Calculated properties

Within transition-state theory on r2SCAN+rVV10, the reaction Si-C + HCl → Si-Cl + H-C of one molecule with one Si-C bond in amorphous SiOCN with 11 at.% H (Si40O40N18C10H14 model) (at one 1.98 Å bond picked for a low product, with the attacked Si bonded to 2 O, 1 N and 1 C, and the leaving C to 2 H and 2 Si at angles of 97°, 109° and 140° to the bond) (remark: not checked against measurements; the glass is a bond-switching model; other bonds change too; may be several orders of magnitude too high; no tunnelling or back reaction) is found to have a log10(k/s⁻¹) at 25 °C, with the molecule already next to the bond of -18.0 and a log10 of the rate in s⁻¹, normalized per bond, at the equilibrium gas loading for 1 bar and 25 °C of -18.0.

outward diffusion of B at the Nb(110) surface (1.6 B atoms/nm², from its most stable site up to 2.15 Å deep to that on the surface) was studied in r2SCAN+rVV10 + harmonic transition-state theory on rescaled rev-vdW-DF2 geometries and vibrations (remark: not checked against measurements), where its decimal logarithm of the rate constant k in reciprocal seconds at 200 °C equals 3.2, its decimal logarithm of the rate constant k in reciprocal seconds at 300 °C equals 4.9 and its decimal logarithm of the rate constant k in reciprocal seconds at 400 °C equals 6.2.